DFT results

formula; space group; theory; electronic density of states near the Fermi level (within about 0.2 eV) [states/eV per atom]
GaAl₃N₂As₂; R3m, no. 160; GGA-PBEsol; 0.165